Simulation summary

When an antiparallel bilayer of SnSe2 sliding from AbC AcB to AbC BaC stacking (under a vertical pressure of 2 GPa, sites lettered from the bottom, anions in capitals) is calculated with optB86b-vdW (remark: not checked against measurements; sensitive to the choice of valence shells), the shear domain wall energy (Frenkel-Kontorova model) is 1.097 eV/nm, the tensile domain wall energy γ<sub>DW</sub> from the Frenkel-Kontorova model is 1.777 eV/nm and the FK-model width of a tensile domain boundary is 3.52 nm.